Computed values

crystal	symmetry	system	functional	remark	result	measured
ScGa2AlN4	P-42m	Si substituting for Ga, 1 in 8	DFT-PBEsol	-	substitution energy -0.14 eV	-
lithium tetraiodogallate	#115	-	PBE+D3(BJ)	-	lattice constant a 4.347 Å; lattice constant c 10.74 Å; density 4.779 g/cm³; mean distance to the nearest neighbour 2.702 Å; mean distance from Ga to its 4 nearest neighbours 2.689 Å	-
Ta3Ge5Si	C2	(001) surface, 6.8 Å film	DFT-PBEsol	-	calculated band gap 0.00 eV	-
Si3GeAs4O2	P1	-	MACE-MPA-0 (machine-learned potential)	-	bulk modulus 32 GPa	-
Fe3Co	Pmma	(100) surface, 7.9 Å film	DFT-PBEsol	-	surface energy 2.79 J/m²	-
wurtzite ZnSe	P63mc	(11-20) surface, 6.1 Å film	DFT-PBE	-	surface energy 0.29 J/m²	ZnSe (F-43m): surface energy 0.6 J/m² ((110) face, fracture energy, fracture experiments)
D022 NbPd3	I4/mmm	neutral Pd vacancy (site 1 of 2), 36-atom cell, Nb-rich	DFT-r2SCAN	doubtful: it includes the strain energy of another functional's geometry	formation energy 1.05 eV	-
ScAuSi	#187	point defect Ag_Au, 1/8 substitution	DFT-r2SCAN	-	substitution energy 1.03 eV	-